{"compound": "low-density amorphous InGaZnO₄ (5.53 g/cm³)", "system": "Ga atom (bonded to 4 O; 3.66 Å from the defect) (the lower in coupling of 2 such) at an O vacancy holding one H (charge +1; as H on metal; the missing O was bonded to 3 Ga and 1 Zn; nearest metals Ga at 2.1 Å, Zn at 2.2 Å, Ga at 2.4 Å, Ga at 2.5 Å and Ga at 3.1 Å)", "method": "r2SCAN", "remark": "such values missed their lab check; a learned potential made the glass; the structure isn't a minimum in HSE06", "quadrupole coupling C_Q of ⁷¹Ga [MHz]": -27.3, "field-gradient asymmetry η": 0.32}